DFT results

a-InGaZnO4 (cooling rate 3 K/ps), In atom (bonded to 5 O; 3.80 Å from the defect) at an O vacancy holding one H (charge -1; as H on metal; the missing O was bonded to 1 In, 1 Ga and 2 Zn; nearest metals Ga at 1.7 Å, Zn at 1.9 Å, In at 2.4 Å, Zn at 2.5 Å and Ga at 3.5 Å) / DFT (r2SCAN) (remark: not checked against measurements; a learned potential made the glass; it may ionize in a larger cell; metals trap two of the electrons, and in HSE06 such forms are almost never as stable as charge +1; without the cell's charged background, about 0.2 eV higher per unit of positive charge; with the core hole its sign may differ) / initial-state In 1s binding-energy shift (relative to its element's mean in the defect-free film): 0.27 eV / initial-state In 1s binding-energy shift (relative to the same atom without the defect): -0.29 eV